Simulation summary

crystal & space group & method & mass per unit volume [g/cc] & formation energy ΔE$_{cp}$ relative to the most competing phases [meV atom⁻¹] & cohesive energy of the solid [eV atom⁻¹] \\
\hline
K$_2$NbTlPo$_4$ & I-42m, #121 & r²SCAN+rVV10 & 6.50 & 26 & 3.14 \\